First-principles data

## NH4NaSO4·2H2O [P212121]
r²SCAN+rVV10 results
2p orbital population per O atom (occupied states): 5.0
occupied O 2p band centre relative to the VBM: -2.65 eV